Crystal & Space group & Theory & Remark & Result \\
\hline
Br6GeNa2Sr & R3, no. 146 & DFT (PBEsol) & - & shear modulus (Hill average) 7.67 GPa; Young's modulus (Hill average) 20.61 GPa; elastic constant C11 30.78 GPa; elastic constant C12 17.30 GPa; elastic constant C13 17.83 GPa \\
LiAgIn2S4 & I-4 & PET-OMat-S (machine-learned potential) & - & shear modulus (Hill average) 16.88 GPa; Young's modulus (Hill average) 44.76 GPa; elastic constant C11 55.67 GPa; elastic constant C12 35.26 GPa; elastic constant C13 36.50 GPa; elastic constant C33 57.14 GPa \\
CdMgO3Zn & P3m1, no. 156 & PET-MAD-S 1.6 (machine-learned potential) & - & shear modulus (Hill average) 28.89 GPa; Young's modulus (Hill average) 80.27 GPa; elastic constant C11 170.1 GPa; elastic constant C12 88.45 GPa; elastic constant C13 88.62 GPa; elastic constant C33 221.9 GPa \\
WRhPtNi & I-4m2 & PET-OMat-S (machine-learned potential) & - & shear modulus (Hill average) 114.2 GPa; Young's modulus (Hill average) 299.3 GPa; elastic constant C11 353.1 GPa; elastic constant C12 210.4 GPa; elastic constant C13 213.7 GPa; elastic constant C33 395.8 GPa \\
Ga5Al3Sb8 & Amm2 & PET-OMAD-S (machine-learned potential) & - & shear modulus (Hill average) 27.31 GPa; Young's modulus (Hill average) 68.94 GPa; Poisson's ratio (Hill average) 0.262; Vickers hardness (empirical estimate) 4.123 GPa; longitudinal speed of sound in a polycrystal 4.089 km/s; transverse speed of sound in a polycrystal 2.321 km/s \\
ordered PtS0.5Se0.5 & P-4m2, no. 115 & DFT (PBEsol) & - & shear modulus (Hill average) 27.59 GPa; Young's modulus (Hill average) 77.41 GPa; elastic constant C11 184.2 GPa; elastic constant C12 60.74 GPa; elastic constant C13 127.2 GPa \\
Hf2S4Se2Sn & P-3m1, no. 164 & MACE-MPA-0+D3(BJ) (machine-learned potential) & - & shear modulus (Hill average) 21.69 GPa; Young's modulus (Hill average) 53.79 GPa; elastic constant C11 128.0 GPa; elastic constant C12 31.23 GPa; elastic constant C13 5.58 GPa; elastic constant C33 36.07 GPa \\
Al6As5GaSb2 & R3m, no. 160 & PET-MAD-S 1.6 (machine-learned potential) & - & shear modulus (Hill average) 35.60 GPa; Young's modulus (Hill average) 89.59 GPa; elastic constant C11 113.7 GPa; elastic constant C12 37.95 GPa; elastic constant C13 31.19 GPa; elastic constant C33 128.0 GPa \\
Na2S4ScY & P2/m, no. 10 & MACE-MPA-0 (machine-learned potential) & - & shear modulus (Hill average) 27.35 GPa; Young's modulus (Hill average) 67.86 GPa; highest zone-centre vibration of the computed cell 293.9 cm⁻¹; Poisson's ratio (Hill average) 0.240; longitudinal speed of sound in a polycrystal 5.234 km/s; transverse speed of sound in a polycrystal 3.060 km/s \\
ordered Sn0.5Ge0.5S0.25Se0.75 & R3m, no. 160 & MACE-MPA-0 (machine-learned potential) & - & shear modulus (Hill average) 10.40 GPa; Young's modulus (Hill average) 26.64 GPa; elastic constant C11 67.29 GPa; elastic constant C12 22.42 GPa; elastic constant C13 19.73 GPa; elastic constant C33 12.88 GPa \\
ordered Mg0.2Hg0.2Zn0.6Te & R3m, no. 160 & PET-MAD-S 1.6 (machine-learned potential) & - & shear modulus (Hill average) 18.42 GPa; Young's modulus (Hill average) 48.21 GPa; elastic constant C11 69.91 GPa; elastic constant C12 28.29 GPa; elastic constant C13 25.32 GPa; elastic constant C33 80.93 GPa \\
ordered Cs1.5Rb0.5NaSb & P3m1, no. 156 & DFT (PBEsol) & - & shear modulus (Hill average) 7.63 GPa; Young's modulus (Hill average) 18.94 GPa; elastic constant C11 25.22 GPa; elastic constant C12 8.55 GPa; elastic constant C13 7.06 GPa \\
Mg4SiGeO8 & I-4 & SevenNet-0 (machine-learned potential) & - & shear modulus (Hill average) 40.46 GPa; Young's modulus (Hill average) 106.2 GPa; highest zone-centre vibration of the computed cell 875.3 cm⁻¹; energy of mixing from Mg2SiO4 and Mg2GeO4 in the I-42d structure 3.739 meV/atom; Poisson's ratio (Hill average) 0.313 \\
ordered KCaI0.5Br2.5 & P1, no. 1 & PET-OMat-S (machine-learned potential) & - & shear modulus (Hill average) 4.71 GPa; Young's modulus (Hill average) 12.76 GPa; highest zone-centre vibration of the computed cell 201.9 cm⁻¹; energy of mixing from KCaBr3 and KCaI3 in the R-3 structure 3.074 meV/atom; Poisson's ratio (Hill average) 0.354; longitudinal speed of sound in a polycrystal 2.677 km/s \\
Ba2P & Fm-3m, no. 225 & PET-OMAD-S (machine-learned potential) & - & shear modulus (Hill average) 16.30 GPa; Young's modulus (Hill average) 42.36 GPa; elastic constant C11 65.79 GPa; elastic constant C12 19.88 GPa; elastic constant C44 12.93 GPa; Poisson's ratio (Hill average) 0.299 \\
BiGaO3 & R3c, no. 161 & r2SCAN meta-GGA & - & shear modulus (Hill average) 47.17 GPa; Young's modulus (Hill average) 125.4 GPa; elastic constant C11 251.7 GPa; elastic constant C12 133.2 GPa; elastic constant C13 45.84 GPa \\
GeNbSiTi & Pmm2, no. 25 & PET-MAD-S 1.6 (machine-learned potential) & doubtful: it relaxed to a cell whose proportions differ from the given one's by over 8% & shear modulus (Hill average) 58.12 GPa; Young's modulus (Hill average) 153.2 GPa; Poisson's ratio (Hill average) 0.318; longitudinal speed of sound in a polycrystal 5.911 km/s; transverse speed of sound in a polycrystal 3.053 km/s; elastic Debye temperature 403.2 K \\
ordered In0.4Ga0.2Al0.4Sb & R3m, no. 160 & DFT (PBEsol) & - & shear modulus (Hill average) 24.75 GPa; Young's modulus (Hill average) 63.40 GPa; elastic constant C11 84.80 GPa; elastic constant C12 32.10 GPa; elastic constant C13 26.77 GPa; elastic constant C33 92.72 GPa \\
AsBIn3Sb3 & Pm, no. 6 & DFT (PBEsol) & - & shear modulus (Hill average) 19.98 GPa; Young's modulus (Hill average) 52.98 GPa; Poisson's ratio (Hill average) 0.326; Vickers hardness (empirical estimate) 3.016 GPa; longitudinal speed of sound in a polycrystal 3.648 km/s; transverse speed of sound in a polycrystal 1.853 km/s \\
GeHgIn2Sr & I4mm, no. 107 & PET-MAD-S 1.6 (machine-learned potential) & - & shear modulus (Hill average) 12.29 GPa; Young's modulus (Hill average) 33.82 GPa; elastic constant C11 58.66 GPa; elastic constant C12 41.14 GPa; elastic constant C13 36.20 GPa; elastic constant C33 64.18 GPa \\
BGaP2 & P-4m2, no. 115 & DFT (PBEsol) & - & shear modulus (Hill average) 83.97 GPa; Young's modulus (Hill average) 203.3 GPa; elastic constant C11 234.2 GPa; elastic constant C12 34.65 GPa; elastic constant C13 72.47 GPa \\
Cu4In3GaO8 & P-3m1 & DFT (PBEsol) & - & shear modulus (Hill average) 39.00 GPa; Young's modulus (Hill average) 107.0 GPa; elastic constant C11 177.5 GPa; elastic constant C12 83.94 GPa; elastic constant C13 111.1 GPa \\
As2H2O6Zr & P-3, no. 147 & rVV10 & - & shear modulus (Hill average) 28.31 GPa; Young's modulus (Hill average) 66.73 GPa; elastic constant C11 94.55 GPa; elastic constant C12 -3.49 GPa; elastic constant C13 26.53 GPa; elastic constant C33 36.57 GPa \\
CLu4NO2 & I4/mmm, no. 139 & MACE-MPA-0 (machine-learned potential) & - & shear modulus (Hill average) 107.2 GPa; Young's modulus (Hill average) 260.7 GPa; elastic constant C11 287.7 GPa; elastic constant C12 64.58 GPa; elastic constant C13 80.38 GPa; elastic constant C33 362.6 GPa \\
ordered Hf0.5Zr1.5CN & Pmmm, no. 47 & PET-MAD-S 1.6 (machine-learned potential) & - & shear modulus (Hill average) 160.5 GPa; Young's modulus (Hill average) 383.4 GPa; Poisson's ratio (Hill average) 0.194; longitudinal speed of sound in a polycrystal 7.096 km/s; transverse speed of sound in a polycrystal 4.370 km/s; elastic Debye temperature 619.4 K \\
InMg3N3 & P4/mmm, no. 123 & SevenNet-0 (machine-learned potential) & - & shear modulus (Hill average) 42.94 GPa; Young's modulus (Hill average) 114.9 GPa; elastic constant C11 227.6 GPa; elastic constant C12 69.91 GPa; elastic constant C13 61.96 GPa; elastic constant C33 223.5 GPa \\
MgO6Ra2Se & Fm-3m, no. 225 & DFT (PBEsol) & - & shear modulus (Hill average) 63.00 GPa; Young's modulus (Hill average) 161.1 GPa; elastic constant C11 165.0 GPa; elastic constant C12 99.45 GPa; elastic constant C44 97.41 GPa \\
SrGa2O4 & Pnma & MACE-MPA-0 (machine-learned potential) & - & shear modulus (Hill average) 70.33 GPa; Young's modulus (Hill average) 181.9 GPa; Poisson's ratio (Hill average) 0.293; longitudinal speed of sound in a polycrystal 6.301 km/s; transverse speed of sound in a polycrystal 3.409 km/s; elastic Debye temperature 503.1 K \\
C4Ge3Ti & P3m1, no. 156 & PET-MAD-S 1.6 (machine-learned potential) & - & shear modulus (Hill average) 108.3 GPa; Young's modulus (Hill average) 266.2 GPa; elastic constant C11 346.2 GPa; elastic constant C12 91.69 GPa; elastic constant C13 56.17 GPa; elastic constant C33 370.5 GPa \\
Al2GeMgN4 & Pm, no. 6 & SevenNet-0 (machine-learned potential) & - & shear modulus (Hill average) 89.75 GPa; Young's modulus (Hill average) 229.9 GPa; Poisson's ratio (Hill average) 0.281; longitudinal speed of sound in a polycrystal 8.830 km/s; transverse speed of sound in a polycrystal 4.874 km/s; elastic Debye temperature 719.1 K \\
ordered Cd3BeSe2.5Te1.5 & P3m1, no. 156 & DFT (PBEsol) & - & shear modulus (Hill average) 14.93 GPa; Young's modulus (Hill average) 40.72 GPa; elastic constant C11 64.33 GPa; elastic constant C12 39.66 GPa; elastic constant C13 36.47 GPa; elastic constant C33 101.3 GPa \\
Ga3Bi3TeSe5 & Cm & MACE-MPA-0 (machine-learned potential) & - & shear modulus (Hill average) 14.90 GPa; Young's modulus (Hill average) 38.77 GPa; highest zone-centre vibration of the computed cell 128.9 cm⁻¹; energy of mixing from GaBiTe2 and GaBiSe2 in the R-3m structure 5.621 meV/atom; Poisson's ratio (Hill average) 0.301; longitudinal speed of sound in a polycrystal 2.806 km/s \\